Computed values

Within r²SCAN+U, Sr3Cr4O7 (I4/mmm) is found to have a net magnetic moment μ of 0.0 μB per atom.

Within PBEsol, Rh2SrGeAs (I4mm) is found to have a net magnetic moment μ of 0.0 μB per atom.

Within r2SCAN, CsNaCdO2 (C2/m) is found to have a net magnetic moment μ of 0.0 μB per atom.

Cl2O4 (chlorine perchlorate) (P2_1/m) was studied in r²SCAN+D4, where its net magnetic moment μ equals 0.0 μB per atom.

KSbO3 (potassium metaantimonate) (Pm-3m) was studied in r2SCAN, where its net magnetic moment μ equals 0.0 μB per atom.

Within r²SCAN+U+rVV10, CoO3H3 (P1) is found to have a net magnetic moment μ of 0.0 μB per atom.

Within r²SCAN+rVV10, Heusler Pd2YSb is found to have a net magnetic moment μ of 0.0 μB per atom.

Within PBE, Ga3Os (P4_2/mnm) is found to have a net magnetic moment μ of 0.0 μB per atom.